Computed values

Compound  Symmetry  System  Functional  Remark  Result  expt.
manganese monosulfide  No. 166  ε_biax = -2.25% in the (0001) plane  PET-OMat-S (machine-learned potential)  -  highest zone-centre vibration of the computed cell 282.0 cm⁻¹  -
Mg2TiSiO6  No. 148  R-3-ordered, unlike-pair fraction 100%  GGA-PBEsol  -  highest zone-centre vibration of the computed cell 811.0 cm⁻¹; energy relative to the R3 order 9.340 meV/atom  -
MnNi2Si  No. 221  -  PET-OMat-S (machine-learned potential)  not the ground state  highest zone-centre vibration of the computed cell 363.3 cm⁻¹; energy relative to the Fm-3m order 66.74 meV/atom  -
manganese(II) selenide  No. 166  ε_biax = -1% in the (11-20) plane  SevenNet-0 (machine-learned potential)  -  highest zone-centre vibration of the computed cell 194.6 cm⁻¹; energy relative to the unstrained cell 1.689 meV/atom; mean in-plane stress, positive in tension -1.363 GPa  -
Al2NP  Ima2  -  r²SCAN+D3(BJ)  -  highest zone-centre vibration of the computed cell 667.2 cm⁻¹; energy relative to the R3m order -31.86 meV/atom  -
O3-NaCoO2  R-3m  -  GGA-PBE  -  highest zone-centre vibration of the computed cell 557.5 cm⁻¹  -
NiO  R-3m  +5.4% shear strain between [11-20] and [1-100]  RPBE  -  highest zone-centre vibration of the computed cell 429.0 cm⁻¹; largest spin moment on one atom 1.414 μB; energy relative to the unstrained cell 6.289 meV/atom; shear stress 4.083 GPa  unstrained NiO (NaCl type, rhombohedrally distorted, R-3m): ordered moment 1.8 μB (for Ni)
Sr2ZrHfO6  No. 124  -  MACE-MPA-0 (machine-learned potential)  -  highest zone-centre vibration of the computed cell 778.6 cm⁻¹; energy relative to the I4/m order 0.418 meV/atom  -